Computed values

compound  method  remark  result
detachment of CO from surface-bound Ru(CO), with both CO and Ru staying adsorbed, on Ru(0001)  harmonic transition-state theory on optB88-vdW//rev-vdW-DF2  the same calculation in rev-vdW-DF2 missed its lab check on barriers  log10 k<sub>f</sub>(200 °C) in s⁻¹ 10.1; log10 k<sub>f</sub>(300 °C) in s⁻¹ 10.5; log10 k<sub>f</sub>(400 °C) in s⁻¹ 10.9; log10 k<sub>b</sub> (s⁻¹ per site, unit coverages) at 300 °C 8.3
the reaction MoF6* + H* → MoF5* + HF* on Si-terminated tetragonal MoSi2(112)  harmonic transition-state theory on optB88-vdW//rev-vdW-DF2  the same calculation in rev-vdW-DF2 missed its lab check on barriers; a much lower path may exist; only an estimate, as no saddle converged; further bonds break past the saddle  log10 of the site-normalized forward rate constant in s⁻¹ at unit coverages, 200 °C -11.7; log10 of the site-normalized forward rate constant in s⁻¹ at unit coverages, 300 °C -7.2; log10 of the site-normalized forward rate constant in s⁻¹ at unit coverages, 400 °C -4.0; log10 k<sub>b</sub> (s⁻¹ per site, unit coverages) at 300 °C 0.7
dissociation of adsorbed AlHI<sub>2</sub> into adsorbed AlHI and I on the Al/Rh-terminated RhAl(110) surface  harmonic transition-state theory on rev-vdW-DF2  this method missed its lab check on barriers; a bond is so stretched that an adsorbate may be little more than its pieces  log10 k<sub>f</sub>(200 °C) in s⁻¹ 11.0; log10 k<sub>f</sub>(300 °C) in s⁻¹ 11.2; log10 k<sub>f</sub>(400 °C) in s⁻¹ 11.3; log10 k<sub>b</sub> (s⁻¹ per site, unit coverages) at 300 °C 7.5
the reaction CH3C(CH2)OH* → CH3C(CH)OH* + H* on Mo(110)  harmonic transition-state theory on r2SCAN+rVV10//rev-vdW-DF2  the same calculation in rev-vdW-DF2 missed its lab check on barriers  log10 k<sub>f</sub>(200 °C) in s⁻¹ 9.9; log10 k<sub>f</sub>(300 °C) in s⁻¹ 10.6; log10 k<sub>f</sub>(400 °C) in s⁻¹ 11.0; log10 k<sub>b</sub> (s⁻¹ per site, unit coverages) at 300 °C 4.1; log10 of the reaction probability per incident gas molecule at 300 °C 0.0